Computed values

Calculations on La3AuSnS7 [P63, hexagonal] with DFT-r2SCAN (remark: signs depend on the cell's orientation) yield an e14 of 0.07 C m⁻², an e15 of 0.15 C m⁻², an e31 of 0.37 C m⁻² and an e33 of -0.97 C m⁻². Calculations on Cu2SiSeS2 [Imm2] with DFT-r2SCAN (remark: signs depend on the cell's orientation) yield an e15 of 0.10 C m⁻², an e24 of 0.01 C m⁻², an e31 of 0.05 C m⁻², an e32 of -0.01 C m⁻² and an e33 of -0.04 C m⁻². With r2SCAN+rVV10 and r2SCAN, we obtain for CaHPO4·2H2O [Cc, monoclinic] (remark: signs depend on the cell's orientation) an e31 of 0.00 C m⁻², an e32 of -0.16 C m⁻², an e33 of -0.37 C m⁻² and an e35 of 0.17 C m⁻². Calculations on GaAl2As3 [Cc, monoclinic] with DFT-r2SCAN (remark: signs depend on the cell's orientation) yield an e11 of -0.10 C m⁻², an e12 of 0.10 C m⁻², an e13 of 0.00 C m⁻², an e15 of -0.07 C m⁻², an e24 of -0.07 C m⁻² and an e26 of 0.10 C m⁻². Calculations on SrZnSnSe4 [Ama2] with r2SCAN+rVV10 and r2SCAN (remark: signs depend on the cell's orientation) yield an e15 of 0.06 C m⁻², an e24 of -0.13 C m⁻², an e31 of -0.03 C m⁻², an e32 of -0.11 C m⁻² and an e33 of -0.02 C m⁻². Calculations on SrVTeO6 [P312, trigonal] with r2SCAN and HSE06 (remark: signs depend on the cell's orientation) yield an e14 of 0.06 C m⁻² and an e22 of 0.18 C m⁻². Calculations on LaAlWO6 [P312] with DFT-r2SCAN (remark: signs depend on the cell's orientation) yield an e14 of -0.88 C m⁻² and an e22 of 0.07 C m⁻². With r2SCAN+rVV10 and r2SCAN, we obtain for MoO2Br2 [Cc, monoclinic] (remark: signs depend on the cell's orientation) an e11 of 0.01 C m⁻², an e12 of -0.07 C m⁻², an e13 of 0.47 C m⁻², an e15 of -0.10 C m⁻², an e24 of -0.05 C m⁻² and an e26 of 0.01 C m⁻². With PBEsol+U, we obtain for BaV3(BO3)4 [P1, triclinic] (remark: signs depend on the cell's orientation) an e21 of -0.10 C m⁻², an e22 of 0.26 C m⁻², an e23 of -0.40 C m⁻², an e24 of -0.09 C m⁻², an e25 of 0.10 C m⁻² and an e26 of 0.09 C m⁻². With DFT-r2SCAN, we obtain for BaYMgNbO6 [P1, triclinic] (remark: signs depend on the cell's orientation) an e21 of 0.10 C m⁻², an e22 of 0.98 C m⁻², an e23 of 0.25 C m⁻², an e24 of -0.19 C m⁻², an e25 of -0.16 C m⁻² and an e26 of 0.22 C m⁻². With r2SCAN+rVV10 and r2SCAN, we obtain for SrAg2SnSe4 [I222] (remark: signs depend on the cell's orientation) an e14 of 0.04 C m⁻², an e25 of -0.01 C m⁻² and an e36 of -0.15 C m⁻². Calculations on Mg2InVN4 [Pmn21, orthorhombic] with DFT-r2SCAN (remark: signs depend on the cell's orientation) yield an e15 of 0.21 C m⁻², an e24 of 0.31 C m⁻², an e31 of 0.53 C m⁻², an e32 of 0.42 C m⁻² and an e33 of -1.10 C m⁻². With DFT-r2SCAN, we obtain for MgSc2SnO6 [R3, rhombohedral] (remark: signs depend on the cell's orientation) an e11 of -0.02 C m⁻², an e14 of 0.10 C m⁻², an e15 of 0.13 C m⁻², an e22 of 0.11 C m⁻², an e31 of -0.32 C m⁻² and an e33 of -0.35 C m⁻². Calculations on La3CuGeS7 [P63] with DFT-r2SCAN (remark: signs depend on the cell's orientation) yield an e14 of -0.04 C m⁻², an e15 of -0.19 C m⁻², an e31 of -0.42 C m⁻² and an e33 of 0.67 C m⁻². Calculations on β-GaO(OH) with DFT-r2SCAN (remark: signs depend on the cell's orientation) yield an e15 of -0.42 C m⁻², an e24 of 1.11 C m⁻², an e31 of -0.05 C m⁻², an e32 of 1.28 C m⁻² and an e33 of 1.94 C m⁻². With r2SCAN+rVV10 and r2SCAN, we obtain for In3AsSe3 [Cm, monoclinic] (remark: signs depend on the cell's orientation) an e31 of 0.14 C m⁻², an e32 of -0.01 C m⁻², an e33 of 0.11 C m⁻² and an e35 of -0.08 C m⁻². With r2SCAN+U and HSE06, we obtain for VS3O9 [Cc, monoclinic] (remark: signs depend on the cell's orientation) an e11 of -0.27 C m⁻², an e12 of -0.21 C m⁻², an e13 of -0.23 C m⁻², an e15 of -0.04 C m⁻², an e24 of -0.25 C m⁻² and an e26 of -0.42 C m⁻². Calculations on BaPd(IO3)4 [P1] with DFT-r2SCAN (remark: signs depend on the cell's orientation) yield an e31 of 0.19 C m⁻², an e32 of 0.21 C m⁻², an e33 of 1.40 C m⁻², an e34 of -0.45 C m⁻², an e35 of -0.48 C m⁻² and an e36 of 0.02 C m⁻². With r2SCAN+rVV10 and r2SCAN, we obtain for BaSrMgSbP [Cmc21, orthorhombic] (remark: signs depend on the cell's orientation) an e15 of -0.02 C m⁻², an e24 of 0.42 C m⁻², an e31 of -0.19 C m⁻², an e32 of 0.65 C m⁻² and an e33 of -0.17 C m⁻². With r2SCAN+rVV10 and PBEsol+U, we obtain for Ag2MnGeSe4 [Pmn21, orthorhombic] (remark: signs depend on the cell's orientation) an e15 of 0.06 C m⁻², an e24 of 0.15 C m⁻², an e31 of 0.13 C m⁻², an e32 of 0.11 C m⁻² and an e33 of -0.28 C m⁻². With DFT-r2SCAN, we obtain for CsNa2Be6(BO3)5 [C2, monoclinic] (remark: signs depend on the cell's orientation) an e34 of 0.00 C m⁻² and an e36 of -0.01 C m⁻². With r2SCAN+U and HSE06, we obtain for LiCrP2O7 [P21] (remark: signs depend on the cell's orientation) an e34 of 0.20 C m⁻² and an e36 of -0.03 C m⁻². Calculations on SrCuCoF6 [C2, monoclinic] with r2SCAN+U and HSE06 (remark: signs depend on the cell's orientation) yield an e34 of -0.02 C m⁻² and an e36 of -0.19 C m⁻². Calculations on ZnBeS2 [R3m, rhombohedral] with DFT-r2SCAN (remark: signs depend on the cell's orientation) yield an e15 of 0.04 C m⁻², an e22 of 0.10 C m⁻², an e31 of -0.02 C m⁻² and an e33 of 0.02 C m⁻².